Q: What does transition-state theory on optB88-vdW//r²SCAN+rVV10 give for the reaction Si(OH)(OtBu)3 → C12H27O4Si* + H* (by C-H scission; Si(OH)(OtBu)3 = tris(tert-butoxy)(hydroxy)silane) on bare (110) face of tungsten (10 Pa gas pressure, 1.13 nm² cell) (remark: r2SCAN+rVV10 missed its lab check on sticking probabilities; crowded by its periodic images; with estimated vibrations)?
A: The log10 of the reverse rate constant in s⁻¹ at 250 °C is 3.2 and the base-10 logarithm of the reactive sticking coefficient, 250 °C is 0.0.